crystal  symmetry  system  method  remark  result
Fe3AuNi8  Pmmm  -  r2SCAN  -  density of states within about 0.4 eV of the Fermi level 0.672 states/eV per atom; spin polarisation near the Fermi level -57.00 %; largest spin moment on one atom 3.243 μB
tetragonal CaPbSn2O6  P4/mmm  at 10 GPa  r2SCAN  -  calculated band gap 3.18 eV
hexagonal tin dioxide  P6_222  at 4 GPa  PBE  doubtful  hole mass (harmonic mean over directions) 7.855 m_e
monoclinic Y2GeSiO7  Cm  -0.75% biaxial strain in the (010) plane  MACE-MPA-0 (machine-learned potential)  -  energy relative to the unstrained cell 0.946 meV/atom; mean in-plane stress, positive in tension -1.447 GPa
ZnSnN2  P-6m2  -  MACE-MPA-0 (machine-learned potential)  doubtful: it includes the strain energy of another functional's geometry  formation energy 0.68 eV/atom
trigonal Hf2VCN2  P3m1  on the lattice of Hf2ZrCN2  PBE  -  resistivity times mean free path, ρλ (along c) 64.85 10⁻¹⁶ Ω m²
hexagonal VMoN2  P-6m2  -  PBE  -  volume 9.4 Å³/atom
indium monoselenide  -  free-standing 2D crystal  PBEsol  -  electron affinity 3.87 eV